Computed values

formula & space group & system & functional & remark & result \\
\hline
In$_3$AlAs$_4$ & P-43m & In-site Ti, an ordered alloy, in the growth that favours it most, with chemical potentials relative to the elements of -1.46 eV for Ti and 0 eV for In & r²SCAN+rVV10 with HSE06 band edges & not checked against measurements & defect formation energy at the valence band maximum (q = +1) 0.89 eV; defect formation energy at the valence band maximum (q = 0) 1.60 eV; defect formation energy at the valence band maximum (q = -1) 2.99 eV; formation energy for E$_F$ in the middle of the band gap 1.41 eV \\
H atom transfer from adsorbed CH$_3$CH$_2$CH$_2$CH to the Si-terminated NbSi$_2$(10-12) surface, leaving CH$_3$CH$_2$CH$_2$C* & - & - & RPBE//rev-vdW-DF2 & not checked against measurements & surface reaction energy ΔE, each adsorbate in its own cell -0.21 eV \\
cubic Y2O3 & Ia-3 & vacancy of Y, charge -2, spin 1/2, on the Y site with 6 O at a mean 2.28 Å, about C1 symmetry, nucleus: Y with 6 O at 2.20 to 2.37 Å, 2.29 Å from the atom with the most spin & DD-PBE0 on HSE06 geometries & this charge is never the stable one & site spin magnetisation (Voronoi-cell integration) -0.009 electrons \\
stack of SiO2 on the polar faces of 4H-SiC (model 4) & - & interface 1, the Si face, (0001), of 4H-SiC against SiO2 & r2SCAN & one small model of the interface; the same calculation in HSE06 missed its lab check & valence band offset (VBM of 4H-SiC less that of amorphous SiO2) 2.11 eV; conduction band offset (CBM of amorphous SiO2 less that of 4H-SiC) 1.65 eV \\
(100) surface of β-ZrF$_4$ with one ZrF$_4$ unit added & - & reaction Zr* + 4 F* + 3 SiCl4(g) → ZrFCl3(g) + 3 SiFCl3(g) at the added Zr atom (originally bonded to 6 F), 1.54 nm² cell & r²SCAN+rVV10 & this method missed its lab check on which materials etch & overall reaction energy per atom removed 1.00 eV \\
clean Si(001)-(2×1) & - & reaction Pb (adatom) + Si (top layer) → Pb (top layer) + Si (adatom) (an adatom's exchange into the top layer), 2.36 nm² cell & RPBE//r²SCAN+rVV10 & not checked against measurements & reaction energy (ΔE$_{rxn}$) 0.39 eV \\
F⁻-mediated splitting of Ti(OH)$_3$-OTi(OH)$_3$ (TiO$_2$ model cluster) at its Ti–O bond under aqueous conditions & - & 3 further explicit waters, etchant at 1 mol/L, a path on which the metal first binds the new group & ωB97M-V/SMD//B3LYP-D4 & this method missed its lab check; the metal has fewer neighbors than in many solids, so may react far more easily than its film; the metal may hold too few waters; ωB97M-V's barriers on metals are below measured ones; forms with a further bridge, which can be much lower, were left out & gas-phase electronic component of the free-energy barrier at 25 °C 32.8 kJ mol⁻¹; continuum solvation correction ΔΔG_solv to the free-energy barrier at 25 °C 15.9 kJ mol⁻¹; zero-point correction to the Gibbs free energy barrier at 25 °C -6.2 kJ mol⁻¹; ΔH$_{therm}$ contribution to ΔG‡(25 °C) -1.9 kJ mol⁻¹; entropic barrier −TΔS‡ at 25 °C 3.2 kJ mol⁻¹ \\
polar orthorhombic (Pca21) Hf0.5Zr0.5O2 with Si on 6.25% of the cation sites and uncompensated vacancies on 3.12% of the O sites & - & stress-free, one quasi-random Hf15Zr15Si2O62 cell, uniform polarization reversal with the polar and spacer layers swapping roles & r²SCAN+rVV10 & this method missed its lab check; the polar phase is strongly distorted; real films switch at far lower fields & intrinsic coercive field from the maximum slope of the switching path, forward 18.9 MV/cm; intrinsic coercive field from max. dE/dP along the path, backward switching 5.0 MV/cm \\
OH-terminated anatase TiO$_2$(001) (4.7 terminal OH nm⁻²) & - & Cl atom (in Cl2HOTi; bonded to Ti; one of 2 alike) of the adsorbed product of the step O-TiCl3* + H2O → O-TiCl2(OH)* + HCl (earlier: TiCl4 binds at O-H and loses Cl as HCl), coverage 0.78 per nm² & r²SCAN+rVV10 & the real surface's full reconstruction is left out; the product may have lower forms & Cl–Ti bond length 2.21 Å; height h above the top non-H atom of the adsorbate-free slab 2.0 Å \\
clean In0.5Ga0.5P(110) & - & reaction PH3(g) → PH2* + H* (dissociative adsorption; PH2 goes to the Ga atom and H to the P atom) at two bonded surface atoms (bare Ga and bare P), 1.36 nm² cell & transition-state theory on HSE06-D3(BJ)//r²SCAN+rVV10 & r2SCAN+rVV10 missed its lab check on barriers; one random arrangement of the alloy & base-10 logarithm of the per-site rate (s⁻¹, per free site) of barrier crossing from the gas at 1 Torr and 400 °C 0.1; base-10 logarithm of the per-site rate (s⁻¹, per free site) of barrier crossing from the gas at 1 Torr and 550 °C 0.6; base-10 logarithm of the per-site rate (s⁻¹, per free site) of barrier crossing from the gas at 1 Torr and 700 °C 1.0; log k (base 10, s⁻¹) referenced to the adsorbed state, T = 400 °C 3.6; log k (base 10, s⁻¹) referenced to the adsorbed state, T = 550 °C 5.2; log k (base 10, s⁻¹) referenced to the adsorbed state, T = 700 °C 6.3 \\
TiO$_2$ anatase & - & (001) film clamped to the lattice of LaNiO3, space group I41/amd, the ideal anatase cell's axes a ≤ b & PBEsol & not checked against measurements & cell length a 3.796 Å; b-axis lattice constant 3.796 Å; unit cell parameter c 9.456 Å; V$_{cell}$/Z 34.06 Å^3 \\
a-InGaZnO$_4$ obtained at a quenching rate of 270 K ps⁻¹ & - & O atom (neighbours Ga at 1.85 Å (which has 4 O), Ga at 1.85 Å (4 O), In at 2.26 Å (5 O); 2.37 Å from the defect) at an O vacancy (charge +2; the missing O was bonded to 2 Ga and 1 Zn; nearest metals Ga at 2.1 Å, Ga at 2.7 Å, Zn at 2.7 Å, Ga at 3.4 Å and Zn at 3.9 Å) & r²SCAN ΔSCF & not checked against measurements; a learned potential made the glass; without the cell's charged background, about 0.2 eV higher per unit of positive charge & O 1s core-level shift (CLS) from the mean O binding energy in the pristine film 1.00 eV \\
crystalline InGaZnO$_4$ (R3m) at a substitutional Lu doping level of 3.1×10²¹/cm³ (Zn-site fraction 25%) & - & crystal with Ga and Zn in separate layers, periodic array of neutral dopants, at the undoped r2SCAN lattice, no spin-orbit coupling & r2SCAN & the same calculation in HSE06 missed its lab check & Burstein–Moss shift of the undoped host at the same electron concentration in the rigid-band approximation 1.984 eV; rigid-band conductivity effective mass of the pure host at the same free-electron density 0.659 m_0; unscreened plasmon energy of the undoped host at matched electron density in the rigid-band approximation (RBA) 2.53 eV \\
Si$_2$H$_6$* → 2 SiH$_3$* on the Si-terminated TiSi(210) surface (b < c < a) & - & - & harmonic transition-state theory on r²SCAN+rVV10//rev-vdW-DF2 & the same calculation in rev-vdW-DF2 missed its lab check on barriers; an adsorbate has partly split & log₁₀ of the forward rate constant k$_f$ (s⁻¹) at 200 °C 6.9; log₁₀ of the forward rate constant k$_f$ (s⁻¹) at 300 °C 8.0; log₁₀ of the forward rate constant k$_f$ (s⁻¹) at 400 °C 8.8 \\
4H-SiC & P63mc & interstitial Ta, net spin 0 μB at charge +3 and 1 μB at charge +2 & HSE06 & such values missed their lab check & PL FWHM (0 K, electron capture, initial charge +3) 0.34 eV; full width at half maximum of the emission band at 0 K for hole capture at charge +2 0.32 eV \\
N(CH3)2 adsorbed on Si-terminated NiSi2(111) & - & - & rev-vdW-DF2 & - & d(N_ads–Si_surf), shortest 1.74 Å; maximum C-H bond length within the adsorbate 1.11 Å; maximum C-N bond length within the adsorbate 1.46 Å \\